Formula, Case, Theory, Remark, Core-level Ta 4f7/2 binding-energy shift (relative to the substrate's own line) [eV], Initial-state part of the Ta 4f7/2 shift (relative to the substrate's own line) [eV], Final-state (screening) part of the Ta 4f7/2 shift (relative to the substrate's own line) [eV]
"bare cubic TaN(100), distorted", "surface Ta atom (bonded to 5 N, and to C of the adsorbate; 0.4 Å below the adsorbate-free surface's top heavy atom; one of 2 alike) beside intact adsorbed W(CO)6, coverage 0.65 per nm²", r2SCAN ΔSCF on r2SCAN+rVV10 geometries, "its lab check passed, but had no case like this; the thin slab distorts; the surface is metastable, as it has a lower form; a lower magnetic state wasn't used; the slab is probably too thin, so it may be 0.4 eV off", -0.50, -0.60, 0.10